Calculated properties

rhombohedral Ba3SrAs [#166], potassium substituting for barium, 1 in every 21 substituted by vdW-DF-cx (remark: doubtful: it includes the strain energy of another functional's geometry) -> energy of substitution 0.39 eV
rhombohedral Rb3PoH [#166], selenium substituting for polonium, 1 in every 7 substituted by r2SCAN meta-GGA -> unit cell dimension a 7.989 Å, length of lattice vector c 9.787 Å, average distance from the dopant site to its 12 nearest neighbors 3.908 Å, per-atom volume change ΔV/V0 -1.957 %
monoclinic Y2Ta2C3 [#12] by r2SCAN meta-GGA -> density of states N(E) averaged over approximately EF ± 0.2 eV 0.408 states/eV per atom
(11-20) rhombohedral SrCaNI surface [#166], 7.7 Å thin film by GGA-PBEsol -> ionization potential (IP) 3.35 eV
orthorhombic V3Cu [#65] by r²SCAN+D3(BJ) -> density of states N(E) averaged over approximately EF ± 0.2 eV 0.858 states/eV per atom, avg. Fermi velocity vF 3.494 10⁵ m/s
tetragonal Fe4PdPt4 [#139] by MACE-MPA-0 (machine-learned potential) -> θD from the mean sound velocity 329.1 K
rhombohedral Ti2Se3 [#167] by r2SCAN meta-GGA -> density of states N(E) averaged over approximately EF ± 0.2 eV 0.592 states/eV per atom
tetragonal TiPtAu [#129] by GGA-PBEsol -> bulk modulus K 200 GPa
monoclinic MgPbSSe [#10] by HSE06 hybrid DFT -> calculated widest band gap in the vicinity of the Fermi level 1.208 eV, calculated gap between the highest occupied and lowest unoccupied levels 1.208 eV
NbGeTe4 [Cmc21], sheet, 2 layers by r2SCAN meta-GGA -> work function φ 4.59 eV
half-Heusler MgPtSn by rMS-RPBEl -> density of states N(E) averaged over approximately EF ± 0.4 eV 0.424 states/eV per atom
orthorhombic TiTaNi2Al4 [#25] by SCAN+rVV10 -> density of states N(E) averaged over approximately EF ± 0.4 eV 0.644 states/eV per atom